Q: What does PBE give for PrRh2B2 (Fddd)?
A: The formation energy from the elements is -0.65 eV atom⁻¹.

Task: estimate the r2SCAN+rVV10 result for strontium hypophosphite (C2/c, no. 15).
Answer: formation energy from the elements -1.66 eV atom⁻¹

Q: What does r2SCAN give for the chromium manganese arsenide CrMnAs (F-43m, no. 216)?
A: The ρ is 5.69 g/cm3, the E<sub>coh</sub> is 3.47 eV atom⁻¹ and the Fermi-level density of states is 0.101 per eV per atom.

Task: estimate the r2SCAN+U result for CrOF<sub>2</sub> (Cc, no. 9).
Answer: formation energy from the elements -2.44 eV atom⁻¹